zinc oxide (P63mc), tin on the zinc site at the undissociated basal-plane screw dislocation, Burgers vector 1/3⟨11-20⟩, line along ⟨11-20⟩, core structure: shuffle set, in the middle of a six-membered ring, one defect per 12.9 Å of line | r2SCAN | distance from Sn to its nearest atom (at the core, charge +2) 2.01 Å | Löwdin charge of Sn (at the core, charge +2) 1.56 e | distance of its best site from the core's centre (charge +2) 4.0 Å | excess Voronoi volume of its best site in the clean core (charge +2) -0.1 %
gallium arsenide (F-43m), Sn substituting for Ga at the Ga-core Lomer edge dislocation, Burgers vector 1/2⟨110⟩, line along ⟨110⟩, glide plane (001), core structure: 5/7 ring, one defect per 16.0 Å of line | r2SCAN (remark: the crystal between the cell's cores is strongly sheared) | distance from Sn to its nearest atom (in the bulk, charge +1) 2.60 Å | Löwdin charge of Sn (in the bulk, charge +1) 0.50 e